{"compound": "rhombohedral BiFeO3", "experiment": "density = 8.33 g/cm³ (rhombohedral R3c, powder, X-ray density, XRD Rietveld), a = 5.58, c = 13.9 Å (rhombohedrally distorted perovskite R3c)", "method": "DFT-PBE", "remark": "not the ground state", "mass density [g cm⁻³]": 8.419, "nearest-neighbor distance averaged over all atoms [Å]": 2.058, "cell length a [Å]": 5.560, "unit-cell parameter c [Å]": 13.83, "Fe–neighbour distance averaged over the 6 closest atoms [Å]": 2.016}
{"compound": "ZrFe6SiGe5", "space_group": "P-6m2", "method": "DFT-PBEsol", "mass density [g cm⁻³]": 8.081, "nearest-neighbor distance averaged over all atoms [Å]": 2.457, "cell length a [Å]": 4.952, "unit-cell parameter c [Å]": 7.912, "Ge–neighbour distance averaged over the 6 closest atoms [Å]": 2.501, "Si–neighbour distance averaged over the 6 closest atoms [Å]": 2.409}
{"compound": "Ga3InP3As", "space_group": "P1", "method": "DFT-PBEsol", "mass density [g cm⁻³]": 4.646, "nearest-neighbor distance averaged over all atoms [Å]": 2.383, "In–neighbour distance averaged over the 4 closest atoms [Å]": 2.520}
{"compound": "MnCoSn2O6", "space_group": "R3", "method": "DFT-PBEsol", "remark": "not the ground state", "mass density [g cm⁻³]": 6.432, "nearest-neighbor distance averaged over all atoms [Å]": 2.050, "cell length a [Å]": 5.310, "unit-cell parameter c [Å]": 14.18, "Co–neighbour distance averaged over the 6 closest atoms [Å]": 2.110, "Mn–neighbour distance averaged over the 6 closest atoms [Å]": 2.174}
{"compound": "HfZr2TaS8", "space_group": "P3m1", "method": "PBE+D3(BJ)", "mass density [g cm⁻³]": 5.304, "nearest-neighbor distance averaged over all atoms [Å]": 2.528, "cell length a [Å]": 3.547, "unit-cell parameter c [Å]": 45.88, "Hf–neighbour distance averaged over the 6 closest atoms [Å]": 2.525, "Ta–neighbour distance averaged over the 6 closest atoms [Å]": 2.508}
{"compound": "Cs2PtCl3F3", "space_group": "Fmm2", "method": "DFT-r2SCAN", "mass density [g cm⁻³]": 4.393, "nearest-neighbor distance averaged over all atoms [Å]": 2.398, "length of lattice vector b [Å]": 10.36, "unit-cell parameter c [Å]": 9.881, "mean F NN distance [Å]": 1.967, "mean Cl NN distance [Å]": 2.310}
{"compound": "AlIn4Ga3N8", "space_group": "P-4", "method": "DFT-PBE", "mass density [g cm⁻³]": 6.154, "nearest-neighbor distance averaged over all atoms [Å]": 2.013, "cell length a [Å]": 4.781, "unit-cell parameter c [Å]": 9.530, "In–neighbour distance averaged over the 4 closest atoms [Å]": 2.168, "Al–neighbour distance averaged over the 4 closest atoms [Å]": 1.939}
{"compound": "ScBiSb2Se3Te3", "space_group": "Pm", "method": "DFT-PBE", "mass density [g cm⁻³]": 5.794, "nearest-neighbor distance averaged over all atoms [Å]": 2.836, "cell length a [Å]": 7.275, "length of lattice vector b [Å]": 4.160, "unit-cell parameter c [Å]": 10.87, "β (conventional cell) [°]": 103.3}
{"compound": "RbAlHf2S5O", "space_group": "Amm2", "method": "DFT-PBE", "mass density [g cm⁻³]": 4.617, "nearest-neighbor distance averaged over all atoms [Å]": 2.313, "cell length a [Å]": 4.954, "length of lattice vector b [Å]": 9.157, "unit-cell parameter c [Å]": 10.24, "mean O NN distance [Å]": 1.843}
{"compound": "AlGa5As6", "space_group": "P31m", "method": "DFT-PBEsol", "mass density [g cm⁻³]": 4.965, "nearest-neighbor distance averaged over all atoms [Å]": 2.459, "cell length a [Å]": 6.946, "unit-cell parameter c [Å]": 6.606, "Ga–neighbour distance averaged over the 4 closest atoms [Å]": 2.464, "Al–neighbour distance averaged over the 4 closest atoms [Å]": 2.459}
{"compound": "Al3InO6", "space_group": "R3", "method": "DFT-PBE", "mass density [g cm⁻³]": 4.976, "nearest-neighbor distance averaged over all atoms [Å]": 1.912, "cell length a [Å]": 5.005, "unit-cell parameter c [Å]": 13.46, "In–neighbour distance averaged over the 6 closest atoms [Å]": 2.194, "Al–neighbour distance averaged over the 6 closest atoms [Å]": 1.953}
{"compound": "SrCaTi2O6", "space_group": "I-42m", "method": "DFT-PBE", "mass density [g cm⁻³]": 4.492, "nearest-neighbor distance averaged over all atoms [Å]": 2.081, "cell length a [Å]": 5.474, "unit-cell parameter c [Å]": 7.882, "Sr–neighbour distance averaged over the 12 closest atoms [Å]": 2.765, "Ca–neighbour distance averaged over the 12 closest atoms [Å]": 2.759}